4H-silicon carbide (space group P63mc), substitutional Fe on the C site (Fe(C)), 4H polytype, quasi-cubic (k) C site, charge +2, 2 unpaired electrons, Fe relaxed off the site | PBEsol (remark: from a small supercell, whose images affect the defect strongly; rough, as it relaxed to another structure than r2SCAN's; that move may be an artifact of one k-point) | interatomic distance from Fe to each of its 2 nearest C among the neighbours of Fe and of its original site 2.05 Å | interatomic distance from Fe to its 3rd nearest C among the neighbours of Fe and of its original site 2.09 Å | interatomic distance from Fe to each of its 2 nearest Si among the neighbours of Fe and of its original site 2.17 Å | interatomic distance from Fe to its 3rd nearest Si among the neighbours of Fe and of its original site 2.17 Å | Fe–Si distance (4th nearest Si among the neighbors of Fe and of its original site) 2.47 Å | Fe–Si distance (5th nearest Si among the neighbors of Fe and of its original site) 3.44 Å